PET-OMAD-S (machine-learned potential) predicts that orthorhombic Mo1 Ru3 Si3 Ta2 [Amm2] has a shear modulus (Hill average) of 111.9 GPa, a Young's modulus (Hill average) of 291.6 GPa, a Poisson's ratio (Hill average) of 0.303, a longitudinal speed of sound in a polycrystal of 5.993 km/s, a transverse speed of sound in a polycrystal of 3.188 km/s and an elastic Debye temperature of 438.3 K.
rev-vdW-DF2 predicts that rhombohedral C1 Pb1 Se1 Sn1 [R3m] has a calculated smallest direct gap of 0.479 eV.
GGA-PBEsol predicts that a sheet of germanium(II) bromide (GeBr$_2$) has an electron affinity of 4.2 eV.
GGA-PBEsol gives orthorhombic ordered Mg$_2$Hf$_{0.5}$Ti$_{0.5}$S$_4$ [P222$_1$] an electron effective mass of 1.06 m_e.
GGA-PBEsol gives orthorhombic ordered Hf$_{0.5}$Zr$_{0.5}$VO$_4$ [C222] (with the lattice vectors of HfZrSi$_2$O$_8$) a mean distance to the nearest neighbour of 1.893 Å and a mean distance from the V site to its 6 nearest neighbours of 1.884 Å.
GGA-PBEsol predicts that Sn2Ge5Si [P3m1] (+2.25% uniaxial strain along [0001]) has a volume of 26 Å³/atom.
PBE+D3 gives tetragonal Ca1 Sb2 Sn2 [I4/mmm] (under 4 GPa pressure) a calculated band gap of 0.0 eV.
PET-OMat-S (machine-learned potential) predicts that trigonal C6 Si5 Sn1 [P3m1] has a volume of 11 Å³/atom.
GGA-PBE gives tetragonal Ba2 O6 Pb1 Zr1 [P4/mmm] an electron effective mass of 0.29 m_e.
GGA-PBEsol predicts that tetragonal sodium bismuth disulfide (NaBiS$_2$) [I4$_1$/amd] (ε$_{biax}$ = +2% in the (001) plane) has a hole mass (harmonic mean over directions) of 0.170 m_e, an energy relative to the unstrained cell of 8.660 meV/atom and a mean in-plane stress, positive in tension of 2.874 GPa.
GFN1-xTB (tight binding) predicts that orthorhombic Nb1 S8 W3 [Pmm2] (+1.2% axial strain in the [001] direction) has a density of states within about 0.4 eV of the Fermi level of 0.308 states/eV per atom, an energy relative to the unstrained cell of 1.266 meV/atom and a uniaxial stress, positive in tension of 1.921 GPa.
PBE+D3(BJ) gives 2H-SnS2 [P-3m1] (-3.6% uniaxial strain along [1-100]) a volume of 22 Å³/atom.
GGA-PBEsol predicts that monoclinic In2 N7 Sc4 Y1 [Cm] (+1.2% axial strain in the [010] direction) has a lattice constant a of 14.06 Å, a lattice constant b of 3.292 Å, a lattice constant c of 7.885 Å, a density of 5.834 g/cm³, a mean distance to the nearest neighbour of 2.244 Å and a shortest distance from In to its first shell of neighbours of 2.229 Å.
GGA-PBE predicts that rhombohedral ordered Ge$_{0.5}$Si$_2$Sn$_{0.5}$C$_2$ [R3m] has a calculated band gap of 0.0 eV.
GGA-PBE predicts that MgCd2ZnTe4 [I-4] (-1% biaxial strain in the (001) plane) has an electron effective mass of 0.10 m_e.
GGA-PBEsol gives tetragonal H4 Rb1 Sc1 [I$\bar{4}$m2] an electron effective mass of 0.78 m_e.
DFT-LDA gives CsRbMg2Br6 [P-6m2] an electron effective mass of 0.28 m_e.
PET-OMat-S (machine-learned potential) predicts that monoclinic ordered TiGe$_{0.5}$Si$_{1.5}$ [P2/c] (ε$_{biax}$ = -2% in the (001) plane) has an energy relative to the unstrained cell of 10.16 meV/atom and a mean in-plane stress, positive in tension of -5.830 GPa.
GGA-PBEsol predicts that rhombohedral ordered Hg$_{0.5}$Mg$_{0.5}$Te [R3m] has a shear modulus (Hill average) of 12.58 GPa, a Young's modulus (Hill average) of 34.04 GPa, an elastic constant C11 of 61.13 GPa, an elastic constant C12 of 31.43 GPa and an elastic constant C13 of 26.02 GPa.
PW91 gives trigonal Al2 Co1 Ti1 [P3m1] a density of states within about 0.2 eV of the Fermi level of 0.763 states/eV per atom, a spin polarisation near the Fermi level of -29.62 % and a largest spin moment on one atom of 0.524 μB.
GGA-PBEsol gives monoclinic Fe3 Pt5 [Pm] (with the lattice vectors of Fe$_3$Co$_5$) a magnetic moment of 0.5 μB/atom.
GGA-PBEsol gives monoclinic ordered Hf$_{0.5}$Ti$_{0.5}$O$_2$ [Pc] (+1.5% [001] uniaxial strain, lateral dimensions fixed) a calculated smallest direct gap of 3.281 eV.
GGA-PBE gives tetragonal Co1 Cu2 Sn1 [P4/mmm] a calculated band gap of 0.0 eV.
GGA-PBEsol gives orthorhombic O6 Pb2 Sb1 V1 [Pmm2] (+1% axial strain in the [010] direction) a longest distance from O to its first shell of neighbours of 2.127 Å and a mean transverse strain of -0.357 %.